Calculations on LiPtH [P4/mmm] with DFT-PBEsol yield a phonon-limited resistivity along the most conductive direction at 300 K, including spin-orbit coupling of 2.04 μΩ cm, a resistivity anisotropy ρ_max/ρ_min with SOC of 2.05, a phonon-limited resistivity at 77 K from the Ziman formula, including spin-orbit coupling of 0.44 μΩ cm, a relative temperature coefficient of the electron-phonon resistivity, d(ln ρ)/dT, at 300 K with spin-orbit coupling (SOC) of 0.499 % per K, a Drude momentum relaxation time at T = 300 K including spin–orbit interaction of 22.4 fs and a plasma frequency (PBEsol+SOC) of 8.39 eV.

Calculations on Pt4ZnAlSi [P4/mmm] with DFT-PBEsol yield a phonon-limited resistivity along the most conductive direction at 300 K, including spin-orbit coupling of 3.71 μΩ cm, a resistivity anisotropy ρ_max/ρ_min with SOC of 1.73, a phonon-limited resistivity at 77 K from the Ziman formula, including spin-orbit coupling of 0.90 μΩ cm, a relative temperature coefficient of the electron-phonon resistivity, d(ln ρ)/dT, at 300 K with spin-orbit coupling (SOC) of 0.363 % per K, a Drude momentum relaxation time at T = 300 K including spin–orbit interaction of 24.3 fs and a plasma frequency (PBEsol+SOC) of 6.24 eV.

Calculations on CoPtBe2 [Fm-3m, cubic] with DFT-PBEsol yield a phonon-limited resistivity along the most conductive direction at 300 K, including spin-orbit coupling of 3.27 μΩ cm, a resistivity anisotropy ρ_max/ρ_min with SOC of 1 and a resistivity of a square wire of width 8 nm at 300 K, including spin-orbit coupling of 13.8 μΩ cm.

With DFT-PBEsol, we obtain for Li2PdPtH2 [Pmmm] a phonon-limited resistivity along the most conductive direction at 300 K, including spin-orbit coupling of 2.48 μΩ cm, a resistivity anisotropy ρ_max/ρ_min with SOC of 2.28, a phonon-limited resistivity at 77 K from the Ziman formula, including spin-orbit coupling of 0.49 μΩ cm, a relative temperature coefficient of the electron-phonon resistivity, d(ln ρ)/dT, at 300 K with spin-orbit coupling (SOC) of 0.504 % per K, a Drude momentum relaxation time at T = 300 K including spin–orbit interaction of 24.2 fs and a plasma frequency (PBEsol+SOC) of 7.30 eV.

Calculations on MgIr4Al3 [Im-3m, cubic] with DFT-PBEsol yield a phonon-limited resistivity along the most conductive direction at 300 K, including spin-orbit coupling of 2.05 μΩ cm, a resistivity anisotropy ρ_max/ρ_min with SOC of 1, a phonon-limited resistivity at 77 K from the Ziman formula, including spin-orbit coupling of 0.28 μΩ cm, a relative temperature coefficient of the electron-phonon resistivity, d(ln ρ)/dT, at 300 K with spin-orbit coupling (SOC) of 0.39 % per K, a Drude momentum relaxation time at T = 300 K including spin–orbit interaction of 79.1 fs and a plasma frequency (PBEsol+SOC) of 5.49 eV.

Calculations on LiPt2Be [Fm-3m, cubic] with DFT-PBEsol yield a phonon-limited resistivity along the most conductive direction at 300 K, including spin-orbit coupling of 2.98 μΩ cm, a resistivity anisotropy ρ_max/ρ_min with SOC of 1, a phonon-limited resistivity at 77 K from the Ziman formula, including spin-orbit coupling of 0.43 μΩ cm, a relative temperature coefficient of the electron-phonon resistivity, d(ln ρ)/dT, at 300 K with spin-orbit coupling (SOC) of 0.399 % per K, a Drude momentum relaxation time at T = 300 K including spin–orbit interaction of 30.6 fs and a plasma frequency (PBEsol+SOC) of 7.32 eV.